CaPd4Zn2 (I4/mmm); N12; formation energy per atom -0.49 eV/atom
TlCsTe (P3m1, trigonal), (11-20) facet, 9.9 Å thin film; r2SCAN+SOC; CBM depth below vacuum 2.18 eV